Computed values

r²SCAN gives the (101) surface of Hf3NiSb7 in Pnma (ending in Sb over Sb and Sb) a specific surface energy of 0.99 J m-2. r²SCAN gives the (110) face of copper bismuthate (Bi₂CuO₄) in P4/ncc (terminated by half a layer of Bi over 2 O, from the bulk band edges) an ionization potential of 3.93 eV. r²SCAN+rVV10 with HSE06 band edges gives praseodymium substituting for zinc in ordered Mg₀.₅Zn₀.₅Se in Pmn2₁ (at the allowed chemical potentials that minimize its formation energy) a formation energy E_f of the defect with charge +1 for a Fermi level at the top of the valence band of -0.10 eV, a formation energy E_f of the defect with charge 0 for a Fermi level at the top of the valence band of 2.84 eV and a formation energy E_f of the defect with charge -1 for a Fermi level at the top of the valence band of 5.96 eV. r²SCAN predicts that a spinel FeSc₂S₄(100) slab (terminated by half a layer of Fe over Sc₂S₄, from the bulk band edges) has an ionization potential of 4.81 eV.